- ordered Sn0.25Si0.5Ge0.25 (space group No. 156): PBE (remark: doubtful: it includes the strain energy of another functional's geometry) ΔE_mix vs. P3m1 SnSi3 and P3m1 SnGe3 17.85 meV atom⁻¹